First-principles data

When Fe substituting for C in 4H-SiC (4H polytype, quasi-cubic (k) C site, charge +1, 1 unpaired electron, Fe relaxed off the site, like an interstitial beside a vacancy, no free-carrier scattering, 1e20 defects/cm³, 300 K, relaxation-time approximation) is calculated with r²SCAN + T-matrix and Boltzmann transport (remark: this method missed its lab check on dopants that give free carriers; the defect's scattering is probably a little low; leaves out scattering by the defect's spin or reorientation; may not be converged in the phonon mesh), the phonon frequency (below which 50% of the heat is carried) is 2.1 THz and the phonon mean free path (below which 50% of the heat is carried) is 2000 nm. When a substitutional W atom in diamond cubic Si in Fd-3m (charge -1, 1 unpaired electron, no free-carrier scattering, 1e20 defects/cm³, 300 K, relaxation-time approximation) is calculated with r²SCAN + T-matrix and Boltzmann transport (remark: this method missed its lab check on dopants that give free carriers; leaves out scattering by the defect's spin or reorientation; sensitive to a small gap between the defect's levels), the phonon frequency (below which 50% of the heat is carried) is 3.1 THz and the phonon mean free path (below which 50% of the heat is carried) is 84 nm. When interstitial C in BN in F-43m (charge -1, 1 unpaired electron, no free-carrier scattering, 1e20 defects/cm³, 300 K, relaxation-time approximation) is calculated with HSE06 (partly with r²SCAN force constants) + T-matrix and Boltzmann transport (remark: the same calculation in r2SCAN missed its lab check on dopants that give free carriers; the defect's scattering is probably a little low; leaves out scattering by the defect's spin or reorientation; from a small supercell, whose images affect the defect strongly), the phonon frequency (below which 50% of the heat is carried) is 6.2 THz and the phonon mean free path (below which 50% of the heat is carried) is 490 nm. We ran r²SCAN + T-matrix and Boltzmann transport on Zr substituting for In in hexagonal InN (charge +1, no free-carrier scattering, 1e20 defects/cm³, 300 K, relaxation-time approximation) (remark: this method missed its lab check on dopants that give free carriers; the defect's scattering is probably a little low) and found that its phonon frequency (below which 50% of the heat is carried) is 2.0 THz and its phonon mean free path (below which 50% of the heat is carried) is 310 nm.